Compound  System  Method  Remark  Result
α-cristobalite SiO2(101) surface with 4.9 single silanol groups per nm²  C atom (in a molecule with no bond to the surface; bonded to H and 2 C) of intact adsorbed acetylacetone (enol), coverage 0.61 per nm²  r²SCAN ΔSCF on r²SCAN+rVV10 geometries  its lab check passed, but had no case like this  core-level C 1s binding energy (from the vacuum level of the adsorbate-free surface, calibrated to one measured line) 290.32 eV
bare (100) face of TiN  C atom (in C3H9Si; bonded to 3 H and Si, and to Ti of the surface) of reacted SiMe3Cl (split into C3H9Si (on N and Ti) and Cl (on Ti)), coverage 0.86 per nm²  r²SCAN ΔSCF on r²SCAN+rVV10 geometries  its lab check passed, but had no case like this; other products may be lower  core-level C 1s binding energy (from the Fermi level, calibrated to one measured line) 285.13 eV
gaseous bis(acetylacetonato)tin (Sn(acac)2)  C atom (bonded to 3 H and C; one of 4 alike), isolated molecule  PBEsol ΔSCF on r²SCAN+rVV10 geometries  -  core-level C 1s binding energy (from the vacuum level, calibrated to one measured line) 290.54 eV; core-level C 1s binding-energy shift (relative to C bonded to 4 H in gaseous CH4) -0.30 eV
clean α-Al2O3(0001) surface  C atom (in C9H24HfN3; bonded to 2 H, N and C; C-N 1.46 Å, C-C 1.52 Å) of the adsorbed product of the step Hf(NEtMe)4 → Hf(NEtMe)3* + NEtMe*, coverage 0.73 per nm²  r²SCAN ΔSCF on r²SCAN+rVV10 geometries  its lab check passed, but had no case like this; the product may have lower forms  core-level C 1s binding energy (from the vacuum level of the adsorbate-free surface, calibrated to one measured line) 289.98 eV
bare Mo(110)  C atom (bonded to 3 H and C; one of 3 alike) of intact adsorbed NEt3, coverage 0.89 per nm²  RPBE ΔSCF on r²SCAN+rVV10 geometries  its lab check passed, but had no case like this; the hole is probably overscreened in this small cell; a charge-transfer final state, so the main line may lie higher  core-level C 1s binding energy (from the Fermi level, calibrated to one measured line) 285.73 eV
amorphous Si3N4 with 4.3 NH2 and 4.3 NH per nm²  C atom (in C9H10O2Ru; bonded to 2 H, C and Ru) of reacted RuCpEt(CO)2 (inserted into a surface Si-N bond), coverage 0.86 per nm²  HSE06 ΔSCF on r²SCAN+rVV10 geometries  its lab check passed, but had no case like this; one small patch, and a learned potential made the glass; the surface is metastable, as it has a lower form; other products may be lower  core-level C 1s binding energy (from the vacuum level of the adsorbate-free surface, calibrated to one measured line) 287.33 eV
AlN(0001) with 75% NH2 and 25% NH3 on the top-layer Al sites  C atom (in C4HF5; bonded to F and 2 C, and to N of the surface) of reacted hexafluorobutadiene (split into C4HF5 (with H from the slab, on N) and F (with no bond to the surface)), coverage 1.00 per nm²  r²SCAN ΔSCF on r²SCAN+rVV10 geometries  its lab check passed, but had no case like this; the slab has an unscreened polarization field; the slab's own field lowers the top's lines by roughly 0.55 eV against the substrate's; other products may be lower  core-level C 1s binding energy (from the vacuum level of the adsorbate-free surface, calibrated to one measured line) 292.26 eV
gaseous pivalic acid (tBuCOOH)  C atom (bonded to 2 O and C), isolated molecule  RPBE ΔSCF on r²SCAN+rVV10 geometries  -  core-level C 1s binding energy (from the vacuum level, calibrated to one measured line) 294.30 eV; core-level C 1s binding-energy shift (relative to C bonded to 4 H in gaseous CH4) 3.46 eV
(2×2)-O_hcp/Ru(0001) at θ_O = 0.25  C atom (in C8H10O2Ru; bonded to 2 H, C and Ru; one of 2 alike) of the adsorbed product of the step Ru(dmbd)(CO)3 → Ru(dmbd)(CO)2* + CO* (dmbd = 2,3-dimethylbutadiene), coverage 0.99 per nm²  RPBE ΔSCF on r²SCAN+rVV10 geometries  its lab check passed, but had no case like this; the product may have lower forms  core-level C 1s binding energy (from the Fermi level, calibrated to one measured line) 283.53 eV
a-HfO2 (6.7 OH/nm²)  C atom (bonded to 3 H and Al; C-Al 1.99 Å) of intact adsorbed AlMe3, coverage 0.84 per nm²  r²SCAN ΔSCF on r²SCAN+rVV10 geometries  its lab check passed, but had no case like this; one small patch, and a learned potential made the glass; a bond of the surface opens  core-level C 1s binding energy (from the vacuum level of the adsorbate-free surface, calibrated to one measured line) 287.97 eV
gaseous (ethyldimethylamine)trihydridoaluminium (AlH3(NEtMe2))  C atom (bonded to 2 H, N and C), isolated molecule  RPBE ΔSCF on r²SCAN+rVV10 geometries  its lab check passed, but lacked some of these elements  core-level C 1s binding energy (from the vacuum level, calibrated to one measured line) 291.98 eV; core-level C 1s binding-energy shift (relative to C bonded to 4 H in gaseous CH4) 1.14 eV
uncovered (111) face of CoSi2 with a terminal silicon–cobalt–silicon trilayer  C atom (in CH3; bonded to 3 H, and to Si of the surface) of reacted AlMe2Cl (split into CH3AlCl (on Co and Si) and CH3 (on Si)), coverage 0.91 per nm²  r²SCAN ΔSCF on r²SCAN+rVV10 geometries  its lab check passed, but had no case like this; other products may be lower  core-level C 1s binding energy (from the Fermi level, calibrated to one measured line) 283.21 eV
H-terminated Si(100)-(2×1) (one H per dimer atom)  C atom (in C2H6Ga; bonded to 3 H and Ga; one of 2 alike) of reacted GaMe3 (split into C2H6Ga (on Si) and CH3 (on Si)), coverage 0.85 per nm²  HSE06 ΔSCF on r²SCAN+rVV10 geometries  its lab check passed, but had no case like this; other products may be lower  core-level C 1s binding energy (from the vacuum level of the adsorbate-free surface, calibrated to one measured line) 288.59 eV
pristine W(110)  C atom (in C8H24N4Ta; bonded to 3 H and N, and to W of the surface) of reacted Ta(NMe2)5 (split into C8H24N4Ta (on W) and C2H6N (on W)), coverage 0.88 per nm²  r²SCAN ΔSCF on r²SCAN+rVV10 geometries  its lab check passed, but had no case like this; other products may be lower  core-level C 1s binding energy (from the Fermi level, calibrated to one measured line) 285.40 eV
pristine Co(0001)  C atom (bonded to 3 H and N; one of 4 alike) of intact adsorbed SiMe2(NMe2)2, coverage 1.19 per nm²  r²SCAN ΔSCF on r²SCAN+rVV10 geometries  its lab check passed, but had no case like this; the hole is probably overscreened in this small cell  core-level C 1s binding energy (from the Fermi level, calibrated to one measured line) 285.83 eV
gaseous methoxo(methyl)bis(methylcyclopentadienyl)zirconium (Zr(MeCp)2Me(OMe))  C atom (bonded to 3 H and Zr), isolated molecule  PBEsol ΔSCF on r²SCAN+rVV10 geometries  its lab check passed, but lacked some of these elements  core-level C 1s binding energy (from the vacuum level, calibrated to one measured line) 288.26 eV; core-level C 1s binding-energy shift (relative to C bonded to 4 H in gaseous CH4) -2.58 eV